Simulation summary

crystal, system, theory, remark, O 1s XPS binding energy shift (initial-state approximation) referenced to the mean of all O sites in the defect-free film [eV], initial-state O 1s core-level shift (CLS) from the same atom's binding energy in the pristine structure [eV]
amorphous InGaZnO4 quenched at 270 K/ps, "O atom (bonded to 1 In and 2 Ga; 2.44 Å from the defect) at an O vacancy holding one H (charge -1; as H on metal; the missing O was bonded to 1 In, 1 Ga and 1 Zn; nearest metals Zn at 1.5 Å, Ga at 2.0 Å, In at 2.8 Å, In at 3.2 Å and Ga at 3.3 Å)", r2SCAN meta-GGA, "not checked against measurements; a learned potential made the glass; it may ionize in a larger cell; metals trap two of the electrons, and in HSE06 such forms are almost never as stable as charge +1; without the cell's charged background, about 0.2 eV higher per unit of positive charge; with the core hole its sign may differ", -0.27, 0.18